[r2SCAN+SOC] Mg3Zn2Sn in P4/mmm, (110) surface, 4.7 Å film (remark: doubtful): DOS within ~0.2 eV of EF = 0.287 states/eV per atom